Calculated properties

LDA gives PdNi₂Si₃ (space group P4mm, No. 99) (+1% strain applied along the [100] axis) a mean atomic volume of 12 Å³ per atom.